Within PBEsol0, a V(Se)^× center (6-fold site) in trigonal Ca2Al2Se5 (#164) (36-atom cell) (remark: doubtful) is found to have a total magnetization of the cell of 0.500 μB and a largest atomic spin magnetic moment of 0.010 μB.
Within DFT-HSE06, the cubic HfNbMnCo(110) surface (#216) (6.5 Å film) is found to have a DOS within ~0.2 eV of EF of 0.466 states/eV per atom, a spin polarisation near the Fermi level of -19.12 % and a largest atomic spin magnetic moment of 4.036 μB.
Within DFT-PBEsol, an As(S) center (site 2 of 2) in triclinic ZnIn2S2Se2 (#1) (1 in 10) is found to have a total magnetization of the cell of 1 μB and a largest atomic spin magnetic moment of 0.324 μB.
Within HISS, a Si(N) center (site 2 of 3) in wurtzite-derived Zn3MoN4 (1 in 16) is found to have a theoretical widest DOS gap near the Fermi level EF of 0.981 eV, a theoretical energy of the lowest unoccupied state relative to the highest occupied state of 0.981 eV, a total magnetization of the cell of 1 μB and a largest atomic spin magnetic moment of 0.277 μB.
Within DFT-r2SCAN, the (001) surface of PtCu5 (P2/m) (12.5 Å film) is found to have a DOS within ~0.2 eV of EF of 0.361 states/eV per atom.
Within WC, the orthorhombic Bi3SbS6(110) surface (#36) (8.5 Å film) is found to have an electron affinity (EA) of 3.80 eV.
Within LAK, monoclinic Sr2AlGeAs (#11) (remark: doubtful: it includes the strain energy of another functional's geometry) is found to have an E_form of -0.73 eV atom⁻¹.
the tetragonal Y2HfGa2(100) surface (#127) (18.2 Å film) was studied in v2-sregTM, where its theoretical bandgap equals 0.00 eV.
Within r2SCAN+rVV10, Bi3GaS3TeSe2 (Pm) is found to have a hole effective mass (harmonic mean over directions) of 0.593 m_e and an enthalpy of mixing ΔH_mix from the Pm end members Bi3GaS3Te3 and Bi3GaS3Se3 of 4.653 meV atom⁻¹.
hexagonal Zr3Hf3GeSi2 (#189) was studied in PET-MAD-S 1.6 (machine-learned potential), where its single-crystal elastic constant C44 equals 81.22 GPa, its highest Γ-point phonon frequency of the simulation cell equals 316.2 cm^-1, its VRH Poisson's ratio equals 0.266, its vL (polycrystal) equals 4.862 km/s, its vt (polycrystal) equals 2.744 km/s and its Debye temperature (elastic) equals 337.2 K.
Within MGGAC, monoclinic Sc2Ag2HfZrS8 (#12) is found to have a hole effective mass (harmonic mean over directions) of 0.465 m_e.
Ga6PAs4Sb (Cm) was studied in DFT (LDA), where its theoretical energy of the lowest unoccupied state relative to the highest occupied state equals 0.070 eV.
Within r2SCAN+D3(BJ), tetragonal TiVAl2 (#123) is found to have a DOS within ~0.4 eV of EF of 0.686 states/eV per atom.
Ta2NiGe (P21/m) was studied in DFT-r2SCAN, where its volume per atom equals 15.3 A^3/atom.
the tetragonal V2Pt(001) surface (#139) (11.8 Å film) was studied in DFT-HSE06 (remark: doubtful: it includes the strain energy of another functional's geometry), where its surface energy equals 3.54 J m-2.
The (110) surface of MgScNi (P4/mmm) (9.0 Å film) was studied in DFT-HSE06, where its theoretical bandgap equals 0.00 eV.
Within DFT-r2SCAN, a V(Ir)^× center (13-fold site) in tetragonal TaIr3Al2 (#123) (24-atom cell) is found to have a mean outward NN displacement Δr around the defect of -0.017 Å and a maximum host-atom displacement of 0.086 Å.
Within DFT-PBEsol, a V(Pt)^× center (11-fold site) in monoclinic Pt4Sn (#15) (30-atom cell) is found to have a DOS within ~0.4 eV of EF of 0.632 states/eV per atom.
Within DFT-r2SCAN, a Cd(Zn) center in stannite CuZn2InS4 (10% Cd) is found to have a theoretical widest DOS gap near the Fermi level EF of 1.130 eV and a theoretical energy of the lowest unoccupied state relative to the highest occupied state of 1.130 eV.
A Si(Mn)^× center (site 2 of 4) in cubic Mn13Si3 (#221) (32-atom cell, Si-rich) was studied in OFR2 (remark: doubtful: it includes the strain energy of another functional's geometry), where its defect formation enthalpy ΔHf equals -2.27 eV.
the rhombohedral CsReCl6(11-20) surface (#148) (4.7 Å film) was studied in PET-OMat-S (machine-learned potential), where its surface energy equals 0.03 J m-2.
Within optB88-vdW, the (010) surface of Fe4Co (Fmmm) (7.9 Å film) is found to have a work function Φ of 4.73 eV.
Within DFT-HSE06, the (100) surface of Pd4Au3In2 (C2/m) (8.3 Å film) is found to have a DOS within ~0.2 eV of EF of 0.347 states/eV per atom.
A Bi(Sn) center in tetragonal Ba3Sn2O7 (#139) (1 in 4) was studied in r2SCAN+rVV10 (remark: doubtful), where its total magnetization of the cell equals 0.375 μB and its largest atomic spin magnetic moment equals 0.075 μB.
Within optB88-vdW, a nanosheet of trigonal HgGaTeI (#156) (3 layers) is found to have a hole effective mass (harmonic mean over directions) of 3.479 m_e.
Within DFT (LDA), orthorhombic IrPTe (#31) is found to have a theoretical bandgap of 0.23 eV.
Within rSCAN, a V(Li)^× center in cubic LiHfPtAl (#216) (32-atom cell) is found to have a theoretical widest DOS gap near the Fermi level EF of 1.447 eV and a theoretical energy of the lowest unoccupied state relative to the highest occupied state of 0.000 eV.
A sheet of BiSbSeTe2 (R-3m) (1 layer) was studied in HSE06+D3(BJ) (remark: doubtful), where its electron affinity (EA) equals 4.30 eV.
A neutral Au-on-Zr antisite in Zr3Rh2AuAl3 (P-62m) (27-atom cell) was studied in DFT-r2SCAN, where its mean outward NN displacement Δr around the defect equals -0.063 Å and its maximum host-atom displacement equals 0.463 Å.
hexagonal Zr4RuAlC2 (#187) was studied in PET-OMat-S (machine-learned potential), where its single-crystal elastic constant C44 equals 50.24 GPa, its VRH Poisson's ratio equals 0.294, its vL (polycrystal) equals 5.854 km/s, its vt (polycrystal) equals 3.164 km/s and its Debye temperature (elastic) equals 412.4 K.
A Mo(Cd) center in chalcopyrite CdSnP2 (1 in 8) was studied in DFT-r2SCAN, where its a equals 5.890 Å, its lattice constant c equals 11.64 Å, its average of the 4 shortest interatomic distances from the doping site equals 2.349 Å and its relative variation of the volume per atom equals -1.129 %.
A neutral Se vacancy (6-fold site) in Ge7SSe2Te4 (Cm) (42-atom cell) was studied in DFT-r2SCAN, where its mean outward NN displacement Δr around the defect equals -0.066 Å and its maximum host-atom displacement equals 0.305 Å.